First-principles data

At the r²SCAN level, B substituting for Si at the coincidence interface of tetragonal WSi2(110) with Ti-terminated TiN(111) (one solute atom per 0.71 nm², matched at 4:9 surface cells, rotated by 0.2°, TiN strained by 1.2% and 0.4%) (remark: not checked against measurements; an idealized interface, with no sites tried inside the TiN) shows a segregation energy from a substitutional site in bulk WSi2 (negative if bound) (most stable site) of -0.84 eV.
According to r²SCAN, WSi₂ (C11b), (112)[1-10] symmetric tilt GB, W on Si site (areal concentration: one antisite defect in every 0.82 nm²) (remark: not checked against measurements; the antisite atom relaxes over 1 Å off that site) has a segregation energy from a substitutional site in bulk WSi2 (negative if bound) (most stable site) of -2.77 eV.